Computed values

crystal  symmetry  system  theory  result  expt.
bcc Fe  Im-3m  -  DFT-r2SCAN  bulk modulus 179 GPa  bulk modulus 160 GPa (approximate value)
InGa2B3N6  P3m1  at 1.5 GPa  DFT-PBE  me* 0.47 m_0  -